formula & space group & method & remark & mixing enthalpy with respect to I$\bar{4}$m2 LuSi$_{2}$NbO$_{8}$ and I$\bar{4}$m2 LuSi$_{2}$TaO$_{8}$ [meV/atom] \\
\hline
Lu$_{2}$NbO$_{16}$Si$_{4}$Ta & P$\bar{4}$m2, No. 115 & DFT (r2SCAN) & doubtful: it includes the strain energy of another functional's geometry & -0.012 \\